## PdPt3Si4 (Pm), neutral V_Pt (site 1 of 3), 32-atom cell, from the pure elements
DFT-r2SCAN results
formation energy: 1.90 eV

## MoSSe (P-6m2), neutral Se-on-Mo antisite (next to 6 S), 24-atom cell, from the pure elements
PBE+D3(BJ) results
formation energy: 5.77 eV

## S2Se2TaW (P3m1), neutral W_Se (next to 3 W), 24-atom cell, from the pure elements
r2SCAN+rVV10 results
formation energy: 5.59 eV

## matlockite-type BaClF (P4/nmm), neutral V_F, 24-atom cell, from the pure elements
DFT-PBE results
remark: doubtful: it includes the strain energy of another functional's geometry
formation energy: 6.93 eV

## As2BiO10Sb (P-1), neutral V_O (site 3 of 5), 28-atom cell, from the pure elements
SevenNet-l3i5 (machine-learned potential) results
formation energy: 0.22 eV

## ZrGe3Si2N8 (R-3m), neutral N vacancy (next to 1 Si), 28-atom cell, from the pure elements
PET-OMat-S (machine-learned potential) results
formation energy: 1.66 eV

## rock-salt ClK (Fm-3m), neutral V_Cl, 32-atom cell, Cl-rich
DFT-PBE results
formation energy: 4.45 eV

## Ge7SeTe6 (R3), neutral Te vacancy (site 2 of 2), 28-atom cell, from the pure elements
DFT-r2SCAN results
remark: doubtful: a label or description may not fit the structure that was computed
formation energy: 1.55 eV

## HfN4Zr3 (R-3m), neutral V_Hf, 32-atom cell, from the pure elements
PET-OMat-S (machine-learned potential) results
formation energy: 2.65 eV

## SrZrPd2Sb2 (R3m), neutral Zr-on-Sb antisite (3-fold site), 24-atom cell, from the pure elements
PET-OMat-S (machine-learned potential) results
formation energy: 3.50 eV

## SnSi3CGe3 (Pmm2), neutral Sn-on-Si antisite (next to 2 C), 32-atom cell, from the pure elements
LAK results
remark: doubtful: it includes the strain energy of another functional's geometry
formation energy: 0.19 eV

## ZnCr2O4 (I41/amd), neutral O interstitial, 28-atom cell, from the pure elements
DFT-r2SCAN results
formation energy: 2.43 eV

## CN3Ti4 (P-3m1), neutral V_C, 32-atom cell, from the pure elements
RPBE results
remark: doubtful: it includes the strain energy of another functional's geometry
formation energy: 1.62 eV

## Ge2Si3 (Cm), neutral Si_Ge (next to 4 Ge), 30-atom cell, Si-rich
DFT (LDA) results
remark: doubtful: it includes the strain energy of another functional's geometry
formation energy: 0.10 eV

## Z phase (CrNNb), neutral H_i, 24-atom cell, from the pure elements
DFT (LDA) results
remark: doubtful: it includes the strain energy of another functional's geometry
formation energy: -0.19 eV

## Ta2WMoSe8 (Pmm2), neutral Se vacancy (next to 2 Mo and 1 Ta), 24-atom cell, from the pure elements
vdW-DF-C09 results
remark: doubtful: it includes the strain energy of another functional's geometry
formation energy: 3.04 eV

## AlCu (R-3m), neutral Cu-on-Al antisite, 32-atom cell, Al-rich
PET-MAD-S 1.6 (machine-learned potential) results
formation energy: 0.21 eV

## Mo2SeTe3 (P3m1), neutral Se_Mo (next to 3 Se and 3 Te), 24-atom cell, from the pure elements
rev-vdW-DF2 results
formation energy: 4.00 eV

## CdHg5Te6 (P1), neutral Te_i, 24-atom cell, from the pure elements
SevenNet-l3i5 (machine-learned potential) results
remark: doubtful: the cell, or its vacuum, may be too small for this result
formation energy: 0.57 eV

## SrPd3O4 (Pm-3n), neutral Sr-on-Pd antisite, 32-atom cell, from the pure elements
PET-OMat-S (machine-learned potential) results
formation energy: -3.04 eV

## In3GaTeSe3 (P3m1), neutral Se vacancy (site 3 of 3), 32-atom cell, from the pure elements
PET-OMat-S+D3(BJ) (machine-learned potential) results
formation energy: 2.36 eV

## AlB2Fe2 (Cmmm), neutral Al_Fe, 25-atom cell, from the pure elements
DFT-PBE results
formation energy: 2.13 eV

## B2 AlNi (Pm-3m), neutral V_Ni, 32-atom cell, Al-rich
PET-MAD-S 1.6 (machine-learned potential) results
formation energy: -0.38 eV

## pseudocubic CdIn2Se4, neutral In_Cd, 28-atom cell, from the pure elements
DFT-r2SCAN results
formation energy: 0.92 eV